Calculated properties

When PdNi3Si4 in Amm2, #38 (-2% biaxial strain in the (100) plane) is calculated with PBEsol, the λ_ep is 0.243 and the 300 K electron mean free path is 13.47 nm.
We ran PBEsol on IrRuPt2O8 in Immm, #71 and found that its DOS near E_F (about ±0.4 eV) is 0.510 states/eV per atom.
We ran LDA on hexagonal delafossite YCuO2 and found that its theoretical minimum direct band gap is 2.686 eV.
In the lab, BaWO4 (I41/a) shows a formation enthalpy of -407.7 kcal/mol (298 K). When scheelite-type BaWO4 in I41/a, #88 is calculated with r²SCAN, the E_f is -2.88 eV atom⁻¹.
When CdZn2SSe2 in I-4m2 is calculated with PBEsol, the average volume per atom is 23.0 Å³/atom.
We ran LDA on Ca6SnPbNF in F-43m, #216 and found that its average volume per atom is 22.0 Å³/atom.
We ran PBEsol on CaZnAgGa in F-43m, #216 (remark: without LO-TO splitting) and found that its highest optical phonon frequency at Γ is 230 cm^-1.
We ran r²SCAN on PtAg in P-3m1, #164 and found that its average volume per atom is 16.1 Å³/atom.
When Ta2MoVC4 in Pmm2, #25 is calculated with PBEsol (remark: without LO-TO splitting), the highest optical phonon frequency at Γ is 724 cm^-1.
When scrutinyite (PbO2) (-0.5% uniaxial strain along [100]) is calculated with HSE12+SOC, the theoretical minimum direct band gap is 0.837 eV, the strain energy is 0.115 meV/atom and the applied uniaxial stress (σ > 0 for tension) is -0.556 GPa.
When MgPt2In in I4/mmm is calculated with MACE-MPA-0 (machine-learned potential), the E_f is -0.68 eV atom⁻¹.
When TiAl2Si in I4/mmm, #139 (on the lattice of ZrAl2Si) is calculated with HISS+SOC, the theoretical band gap is 0.00 eV.
We ran r2SCAN+D4 on ZnSiN2 in R3m, #160 (at 3 GPa) and found that its theoretical band gap is 1.26 eV.
When BaAuH3 in R3m, #160 is calculated with HSE12s, the theoretical band gap is 1.84 eV.
When Ga5Al2SbAs6 in R3m, #160 (+1% uniaxial strain along [11-20]) is calculated with HISS+SOC, the theoretical band gap is 0.70 eV.
We ran r²SCAN on RuRhPtAl3 in Amm2, #38 (+1.5% biaxial strain in the (001) plane) and found that its unit cell dimension a is 3.131 Å, its b-axis length is 4.241 Å, its c-axis lattice parameter is 12.41 Å, its calculated density is 9.674 g/cm³, its average distance from each atom to its closest neighbor is 2.579 Å and its minimum distance from Rh to its nearest neighbors is 2.574 Å.
We ran r2SCAN+D3(BJ) on ordered Bi2Te1.5S1.5 in Pmn21, #31 (+0.75% shear strain between [010] and [100]) and found that its strain energy is 0.009 meV/atom and its shear stress is 0.014 GPa.
When ordered Ca0.8Sr0.2O in I4/m, #87 is calculated with SOGGA, the mean clamped-ion dielectric constant is 3.896, the orientationally averaged refractive index in the long-wavelength limit is 1.974 and the Δn (n_e − n_o) is -0.001.
We ran MS-PBEl on L10 MnPd in P4/mmm, #123 and found that its magnetic moment is 0.00 μB per atom.
We ran LDA on TiMoN in P4/nmm, #129 (on the lattice of HfMoN) and found that its DOS near E_F (about ±0.2 eV) is 0.619 states/eV per atom.
We ran LDA+SOC on Ta2NbPt in P4/mmm, #123 (remark: doubtful: it includes the strain energy of another functional's geometry) and found that its E_f is -0.32 eV atom⁻¹.
We ran HSE06 on ordered Ba0.5Sr1.5Zn in P4mm, #99 (+2% uniaxial strain along [001]) and found that its theoretical band gap is 0.00 eV.
When Sr2Mn2OTe2F2 in I4/mmm, #139 (-0.5% uniaxial strain along [110]) is calculated with r²SCAN, the highest spin moment of any atom is 4.141 μB, the strain energy is 0.156 meV/atom and the applied uniaxial stress (σ > 0 for tension) is -0.493 GPa.
When TiMnRhSn in F-43m, #216 is calculated with r²SCAN, the average volume per atom is 14.7 Å³/atom.
We ran HSE06+D3 on GeF4 in I-43m, #217 (at 6 GPa) and found that its theoretical band gap is 7.69 eV.
We ran r²SCAN on ZrSi4C5 in P3m1 (remark: doubtful) and found that its m_h* (harmonic average over directions) is 0.694 m_e.
When ZrNb2TaS8 in P3m1, #156 is calculated with rVV10, the E_f is -1.22 eV atom⁻¹.
We ran HSE06 on ScZrN in P-6m2 (-1.5% biaxial strain in the (11-20) plane) and found that its average volume per atom is 15.4 Å³/atom.
When ordered InP0.8As0.2 in I-4, #82 is calculated with PET-OMat-S (machine-learned potential) (remark: without LO-TO splitting), the highest optical phonon frequency at Γ is 319 cm^-1.
We ran PBEsol+D3 on ordered Cd0.25Hg0.25Zn0.5Te in P-4m2, #115 and found that its m_e* is 0.06 m_e.
We ran TM on orthorhombic Cu2ZnSiSe4 (remark: doubtful: it includes the strain energy of another functional's geometry) and found that its E_f is -0.31 eV atom⁻¹.
When Nb2Ru in P-3m1, #164 (at 4 GPa) is calculated with HSE06, the lowest optical-branch frequency at the BZ center (negative for an imaginary mode) is 188.1 cm^-1.